Simulation summary

| compound | symmetry | method | net moment [μB/atom] |
|---|---|---|---|
| Ta5Mn4Fe | P4/mmm | r2SCAN | 0.08 |
| CdMnSnS4 | Imma, orthorhombic | r2SCAN | 0.00 |
| Fe11Co5 | P4/mmm | r2SCAN | 2.42 |
| MgMnAs2O7 | P21/c, monoclinic | r2SCAN+U | 0.00 |
| chalconatronite (Na2Cu(CO3)2·3H2O) | - | r2SCAN+U+rVV10 | 0.05 |
| Mn5Ir | Cmmm, orthorhombic | r2SCAN | 0.50 |
| Tl3InCr2Cl9 | P-3m1, trigonal | r2SCAN+U+rVV10 | 0.00 |
| Na3Bi2UTe6 | C2/m, monoclinic | r2SCAN+rVV10 | 0.00 |